substitutional Be on the B site (Be_B) in freestanding monolayer h-BN by r2SCAN+rVV10 (remark: depends on the cell's size; a lower bound, as the guest's own compounds aren't counted; not checked against measurements) -> formation energy when neutral (B-rich, with Be from hcp Be) 3.53 eV, formation energy when neutral (N-rich, with Be from hcp Be) 0.84 eV
F on Se's site in free-standing monolayer 2H-MoSe2 by HSE06 (remark: a lower bound, as the guest's own compounds aren't counted; not checked against measurements) -> formation energy when neutral (Mo-rich, with F from F2 gas) -1.67 eV, formation energy when neutral (Se-rich, with F from F2 gas) -0.51 eV
Y_W defect in a free-standing 2H-WS2 monolayer by r2SCAN+rVV10 (remark: not checked against measurements) -> formation energy when neutral (from hcp Y and bcc W) 0.68 eV
cross-layer V_S–F_S complex in freestanding single-layer 2H-MoS2 by rev-vdW-DF2 (remark: a lower bound, as the guest's own compounds aren't counted; not checked against measurements) -> formation energy when neutral (Mo-rich, with F from F2 gas) -0.55 eV, formation energy when neutral (S-rich, with F from F2 gas) 2.13 eV